{"formula": "α-cristobalite SiO2(101) with 4.9 single Si-OH groups per nm²", "case": "reaction O-GeMe3* + O3 → O-GeMe2(OOOMe)* (oxidant's insertion; following O-H* + GeMe4 → O-GeMe3* + CH4; the grafted Ge is bonded to one O of the surface), 1.63 nm² simulation cell", "xc": "transition-state theory on HSE06-D3(BJ)//r2SCAN+rVV10", "remark": "not checked against measurements; one determinant describes ozone poorly", "log10 of the rate constant in s⁻¹ from the adsorbed state at 300 °C": 1.2}